rev-vdW-DF2 run on Mg_S in free-standing monolayer 2H-MoS2 (remark: such values missed their lab check) finished: (0/-) charge transition level above the VBM = 1.54 eV, (0/-) charge transition level below the CBM = 0.19 eV, vacuum-aligned ε(0/-1) = -4.62 eV
DD-r2SCAN run on wurtzite GaN (P63mc), Ca on Ga's site next to Mn on Ga's site, net spin 2 μB at charge +1 and 3 μB at charge 0 finished: (+/0) charge transition level above the VBM = 1.00 eV, (+/0) charge transition level below the CBM = 2.69 eV